Calculations on the dissociation of ScI₂(OH) into ScI(OH) and I in the gas phase with ωB97M-V//ωB97X-D3(BJ) (remark: not checked against measurements) yield a bond dissociation energy (BDE) at 0 K of 3.62 eV.
With PBE0-D3(BJ)//ωB97X-D3(BJ), we obtain for the gas-phase dissociative electron attachment e⁻ + InMeF(dmp) → InMeF + dmp⁻ (dmp: 3-dimethylaminopropyl) (remark: not checked against measurements) a thermochemical onset at 0 K of 3.29 eV.
Calculations on the etch step (*Si)GeF3 + HF(g) → *SiH + GeF4(g) (HF breaking the last Ge-Si back bond; once the site has reacted with 2 F2; Ge in place of the reacting Si atom) on silicon (100)-(2×1) with a single fluorine on each dimer atom (1.18 nm² cell) with r2SCAN+rVV10 yield a new Si–H bond length in the product of 1.48 Å.
Calculations on a surface Ta atom (bonded to 5 N, and to N of the adsorbate; 0.6 Å below the adsorbate-free surface's top heavy atom) beside intact adsorbed SiMe3(NHSiMe3) on distorted, bare (100) slab of cubic TaN (coverage 0.65 per nm²) with PBEsol ΔSCF on r2SCAN+rVV10 geometries (remark: its lab check passed, but had no case like this; the thin slab distorts; the surface is metastable, as it has a lower form; the slab is probably too thin, so it may be 0.4 eV off; its calibration, in a metal, may not carry over; at best metastable, as a reacted form is lower) yield a binding energy of the Ta 4f7/2 photoemission line (zero at the Fermi level, calibrated using one measured line) of 23.88 eV.
Calculations on the second transition state in the aqueous cleavage of the Si-O bond of SiF3-OAs(OH)2 (a cluster model of arsenic-doped oxide) by OH⁻ (3 further explicit waters, etchant at 1 mol/L, associative path; at this point: Si-O forms) with ωB97M-V/SMD//B3LYP-D4 yield a Wiberg bond order (WBO) of the silicon–oxygen bond to the leaving group of 0.62, a charge of the central Si in Knizia's intrinsic atomic orbital scheme of 1.97 e, a charge of the departing O atom in the intrinsic atomic orbital basis of -0.95 e and a Wiberg index of the developing Si···O bond of 0.06.
Calculations on C on N's site next to interstitial H in wurtzite AlN (space group P63mc) (in its lowest form at each charge) with HSE06 (remark: not checked against measurements) yield a ΔE^f (q = 0, hydrostatic, ΔV/V0 = -1.5%) of 96 meV, a ΔE^f (q = 0, hydrostatic, ΔV/V0 = +1.5%) of -94 meV, a strain-induced shift in formation energy under -2% in-plane biaxial strain on (001), charge state q = 0 of 151 meV, a strain-induced shift in formation energy under +2% in-plane biaxial strain on (001), charge state q = 0 of -153 meV, a strain-induced shift in formation energy for the lowest-energy defect orientation, uniaxial stress along [100], -1% strain, q = 0 of 11 meV and a strain-induced shift in formation energy for the lowest-energy defect orientation, uniaxial stress along [100], +1% strain, q = 0 of -57 meV.
Calculations on one N2 molecule in a-SiO₂ (normal density, bond-switching model) (at one cell's bottleneck, in a ring of 8 Si and 8 O atoms, centred 2.03 Å from the nearest atom of the undisturbed glass, closest contact N to O 2.52 Å) with r2SCAN on r2SCAN+rVV10 geometries (remark: the same calculation in r2SCAN+rVV10 missed its lab check on average over such films; the glass is a bond-switching model; the top is approximate, as no saddle converged) yield an energy barrier for permeation from the gas phase to the highest saddle point on the most favourable path through the glass of 1.24 eV and a percolation barrier for diffusion through the glass, measured from the deepest site of 1.30 eV.
With r²SCAN, we obtain for P incorporated on the Si sublattice where Si-terminated CoSi₂(111) meets N-terminated WC-type TaN(0001) in a coincidence lattice (substituting on the most compressed Si site, one solute atom per 0.86 nm², matched at 7:12 surface cells, rotated by 10.9°, TaN strained by -2.2% and -2.2%) (remark: not checked against measurements; an idealized interface, with no sites tried inside the TaN; a lower structure may exist; the clean interface may be only metastable; the solute relaxes over 1 Å off that site) a segregation energy relative to a substitutional site in bulk CoSi₂ (negative = favorable segregation) of 0.19 eV.